r2SCAN run on MgScHfTiO6 (R3, #146) finished: formation enthalpy = -3.43 eV/atom
r2SCAN+U run on SrCo2GeO6 (R-3c, #167) finished: formation enthalpy = -1.93 eV/atom
r2SCAN run on Zr-Mn-Au compound ZrMnAu2 (P4/nmm, #129) finished: formation enthalpy = -0.46 eV/atom
r2SCAN run on manganese nickel silicide (Mn2Ni3Si3) (Pnma, #62) finished: formation enthalpy = -0.40 eV/atom